With PET-OMat-S (machine-learned potential), we obtain for Ca2LuS3 (space group P-3m1) a formation enthalpy of -2.1 eV per atom.